DFT results

With SCAN, we obtain for rhombohedral HgSiSb2 [R3m] (in the PbSiSb2 lattice) a density of electronic states g(E) within roughly 0.2 eV on either side of the Fermi level of 0.749 states/eV per atom and an average vF of 3.898 10⁵ m/s.
With r2SCAN+SOC, we obtain for cubic Ga4Sb3N [P-43m] (remark: doubtful) a density of electronic states g(E) within roughly 0.2 eV on either side of the Fermi level of 0.338 states/eV per atom.
Calculations on monoclinic SiSn [Cm] (uniaxial strain ∥ [010]: +0.75%) with r²SCAN yield a density of electronic states g(E) within roughly 0.2 eV on either side of the Fermi level of 0.030 states/eV per atom, a strain-induced change in total energy of 0.486 meV atom⁻¹ and a stress along the uniaxial loading direction (positive for tension) of 0.781 GPa.
Calculations on trigonal GeSSe [P3m1] with optB86b-vdW yield a density of electronic states g(E) within roughly 0.2 eV on either side of the Fermi level of 0.218 states/eV per atom.
With AM05, we obtain for orthorhombic HfNbW2Si4 [Pmm2] a density of electronic states g(E) within roughly 0.2 eV on either side of the Fermi level of 0.431 states/eV per atom.
Calculations on hexagonal MoRu [P-6m2] (+2.4% biaxial strain in (0001), no Poisson relaxation) with GGA-PBEsol yield a density of electronic states g(E) within roughly 0.2 eV on either side of the Fermi level of 1.020 states/eV per atom, an average vF of 4.540 10⁵ m/s, a strain-induced change in total energy of 34.87 meV atom⁻¹ and a mean biaxial stress (tension positive) of 14.97 GPa.
With PBE+D3(BJ), we obtain for trigonal WReS3Te [P3m1] a density of electronic states g(E) within roughly 0.2 eV on either side of the Fermi level of 0.447 states/eV per atom, a spin polarization around the Fermi energy of 2.41 % and a maximum atom-resolved spin moment of 0.145 μB.
With r2SCAN+rVV10, we obtain for monoclinic CoPdSi2 [P2_1] (in the CoNiSi2 lattice) a density of electronic states g(E) within roughly 0.2 eV on either side of the Fermi level of 0.354 states/eV per atom.
With r2SCAN+D3(BJ), we obtain for purple plague (AuAl2) a density of electronic states g(E) within roughly 0.2 eV on either side of the Fermi level of 0.294 states/eV per atom and an average vF of 11.29 10⁵ m/s.
With GGA-PBE, we obtain for hcp palladium a density of electronic states g(E) within roughly 0.2 eV on either side of the Fermi level of 2.412 states/eV per atom and an average vF of 2.386 10⁵ m/s.
Calculations on cubic thallium [Im-3m] with SCAN yield a density of electronic states g(E) within roughly 0.2 eV on either side of the Fermi level of 0.452 states/eV per atom, an average vF of 12.65 10⁵ m/s and an energy relative to hcp of 6.92 meV atom⁻¹.
Calculations on tetragonal Ge5Sn [I-4m2] (uniaxial strain ∥ [001]: +1.5%) with GGA-PBEsol yield a density of electronic states g(E) within roughly 0.2 eV on either side of the Fermi level of 0.051 states/eV per atom, a strain-induced change in total energy of 1.268 meV atom⁻¹ and a stress along the uniaxial loading direction (positive for tension) of 1.151 GPa.
Calculations on A15 Ta3Ge [Pm-3n] with DFT-LDA yield a density of electronic states g(E) within roughly 0.2 eV on either side of the Fermi level of 1.094 states/eV per atom.
With GGA-PBEsol, we obtain for orthorhombic Sb2TiFeO6 [Pmm2] (remark: not the ground state) a density of electronic states g(E) within roughly 0.2 eV on either side of the Fermi level of 0.228 states/eV per atom, a spin polarization around the Fermi energy of -83.89 % and a maximum atom-resolved spin moment of 3.489 μB.
Calculations on MoAg [Cmmm] (+0.75% shear strain between [010] and [100]) with GGA-PBEsol yield a density of electronic states g(E) within roughly 0.2 eV on either side of the Fermi level of 0.672 states/eV per atom, an average vF of 5.651 10⁵ m/s, a strain-induced change in total energy of 0.397 meV atom⁻¹ and a tangential stress of 1.046 GPa.
With GGA-PBEsol, we obtain for Co5Ge2Si3 [P4/mmm] (+1.5% biaxial strain in the (001) plane) a density of electronic states g(E) within roughly 0.2 eV on either side of the Fermi level of 0.738 states/eV per atom, a spin polarization around the Fermi energy of -30.43 %, a maximum atom-resolved spin moment of 0.568 μB, a strain-induced change in total energy of 3.513 meV atom⁻¹ and a mean biaxial stress (tension positive) of 2.780 GPa.
Calculations on orthorhombic SiPbN2F2 [Cmmm] (2.5 GPa) with GGA-PBE (remark: doubtful) yield a density of electronic states g(E) within roughly 0.2 eV on either side of the Fermi level of 0.697 states/eV per atom.
With GGA-PBE, we obtain for FeNi3B2 [Fmm2] (+1.5% biaxial strain in the (100) plane, other dimensions held) a density of electronic states g(E) within roughly 0.2 eV on either side of the Fermi level of 0.821 states/eV per atom, a spin polarization around the Fermi energy of -30.87 %, a maximum atom-resolved spin moment of 2.037 μB, a strain-induced change in total energy of 6.723 meV atom⁻¹ and a mean biaxial stress (tension positive) of 7.744 GPa.
Calculations on hexagonal TiReS4 [P-6m2] (6 GPa) with revPBE yield a density of electronic states g(E) within roughly 0.2 eV on either side of the Fermi level of 0.756 states/eV per atom.
Calculations on cubic CaZrPt4 [F-43m] with GGA-PBEsol yield a density of electronic states g(E) within roughly 0.2 eV on either side of the Fermi level of 0.553 states/eV per atom.
Calculations on tetragonal Pb2TiVO6 [P4/mmm] with r²SCAN yield a density of electronic states g(E) within roughly 0.2 eV on either side of the Fermi level of 0.298 states/eV per atom.
Calculations on tetragonal Ti2Ge2TeO [P4mm] with r²SCAN (remark: doubtful) yield a density of electronic states g(E) within roughly 0.2 eV on either side of the Fermi level of 0.210 states/eV per atom.
With GGA-PBEsol, we obtain for monoclinic Ni2Cu3 [C2/m] (biaxial ε∥ = -3%, (001) plane) (remark: doubtful: the average over energy may be far from the value at the Fermi level itself, and can even change the other way) a density of electronic states g(E) within roughly 0.2 eV on either side of the Fermi level of 0.757 states/eV per atom.
Calculations on hexagonal LaPt3B [P6/mmm] (biaxial ε∥ = +1.6%, (0001) plane) with GGA-PBEsol yield a density of electronic states g(E) within roughly 0.2 eV on either side of the Fermi level of 0.552 states/eV per atom, a strain-induced change in total energy of 7.055 meV atom⁻¹ and a mean biaxial stress (tension positive) of 4.066 GPa.